{"compound": "CCl2F3I", "space_group": "Cmce", "system": "+2.4% uniaxial strain along [001]", "method": "r2SCAN+D3(BJ)", "volume [Å³ per atom]": 21.3}
{"compound": "AuP3O8", "space_group": "C2/m", "method": "HSE", "volume [Å³ per atom]": 13.5}